zincblende BP (F-43m, #216), boron-site strontium
functional: r²SCAN
Q_Bader(Sr), q = +1: 1.21 e
Q_Bader(Sr), q = 0: 1.21 e
Q_Bader(Sr), q = -1: 1.21 e